First-principles data

DFT-r2SCAN gives ordered Zn0.5Cd1.5GaNO2 in No. 1 an effective mass of electrons of 0.12 m0.

RS-DDH predicts that substitutional carbon on the nitrogen site (next to 2 Ga and 2 In) in ordered In0.4Ga0.4Al0.2N in No. 8 (1 in every 25 substituted) has a calculated largest energy gap near the Fermi level of 1.453 eV, a calculated E_gap (HOMO-LUMO) of 1.453 eV, a net spin magnetization integrated over the cell of 1 Bohr magnetons and a max. atomic spin moment m_s of 0.404 Bohr magnetons.

PET-OMat-S (machine-learned potential) predicts that Rh4NiZn in C2/m has a volume per atom of 14 Å^3/atom.

DFT-PBEsol gives neutral xenon in an interstitial position in SrPdGe3 in No. 107 (25-atom supercell) an electronic DOS in a window of about ±0.4 eV centered on the Fermi energy of 0.308 states/eV per atom.

DFT-r2SCAN predicts that InGa6P7 in No. 1 has a lattice constant a of 5.517 Å, a lattice constant b of 6.750 Å and a cell parameter along the c axis of 8.722 Å.

GW (G₀W₀@r²SCAN) gives LaY2Sc3O9 in No. 8 a calculated VBM–CBM gap of 5.1 eV.

DFT-HSE06 predicts that substitutional zirconium on the niobium site in Mg4NbRh5 in No. 123 (1 in every 4 substituted) has an electronic DOS in a window of about ±0.4 eV centered on the Fermi energy of 0.331 states/eV per atom.

PET-OMat-S (machine-learned potential) gives NbNiAl2 in No. 123 a volume per atom of 14 Å^3/atom.

DFT-r2SCAN gives substitutional arsenic on the phosphorus site in ordered HgSn0.5Si0.5P2 in No. 82 (1 in every 16 substituted) a lattice constant a of 5.800 Å, a cell parameter along the c axis of 11.13 Å, an average distance from the dopant site to its 4 nearest neighbors of 2.560 Å and a volume change per atom of 0.747 %.

BEEF-vdW gives a neutral niobium-on-tantalum antisite in ordered Ta0.5Nb0.5Ru2Co in No. 123 (32-atom supercell, referenced to the pure elements) (remark: doubtful: it includes the strain energy of another functional's geometry) a formation energy E_f of 0.2 eV.

DFT-PBEsol gives substitutional gallium on the platinum site in Mg4Pt2PdAu in No. 166 (1 in every 8 substituted) an electronic DOS in a window of about ±0.4 eV centered on the Fermi energy of 0.330 states/eV per atom.

DFT-PBEsol gives Mo substituting for Sb in KB2SbO6 in R-3 (1 in 4) a net spin magnetization integrated over the cell of 1 Bohr magnetons and a max. atomic spin moment m_s of 0.574 Bohr magnetons.